DFT results

Q: What does RPBE-D3//r²SCAN+rVV10 give for HfCl4 adsorbed on silicon (100)-(2×1) with one OH and one H on every dimer, the OH groups lined up on the same side of the row (coverage 0.85 × 10¹⁴ cm⁻², molecular state) (remark: not checked against measurements)?
A: The adsorbate binding energy Eb (more negative = stronger binding) is -0.87 eV.

Q: What does ωB97M-V//ωB97X-D3(BJ) give for the gas-phase dissociation Fe(C2Me2)(CO)3⁺ → Fe(CO)3 + MeC≡CMe⁺ (C2Me2: 2-butyne) (remark: not checked against measurements; the double hybrid and the other functionals disagree; far from the other functionals; a ground state's spin is unsure)?
A: The ΔE_diss(0 K) is 4.21 eV.

Q: What does r²SCAN+rVV10 give for tetraisopropoxohafnium adsorbed on a full inhibitor layer of acetic acid (bound by AcOH + OH* → C2H3O2* + H2O; 3.4 per nm²), less one molecule per cell, on amorphous SiO2 with 4.1 OH per nm² (1.45 nm² cell) (remark: not checked against measurements; one patch of a glass that a learned potential made; the slab has a lower form)?
A: The adsorption energy for molecular (undissociated) adsorption, negative if favorable is -1.73 eV.

Task: estimate the DD-PBE0 on HSE06 geometries result for carbon on the oxygen site in zincite (zinc monoxide) (q = -1, S = 1/2, approximately C1 symmetry).
Answer: total spin population on the C atoms 0.62 electrons, total spin population on the O atoms 0.15 electrons and total spin population on the Zn atoms 0.22 electrons